Simulation summary

[PBEsol] (110)-oriented Mn4FePtNi4 surface (P4mm), slab thickness = 8.2 Å: calculated band gap = 0.0 eV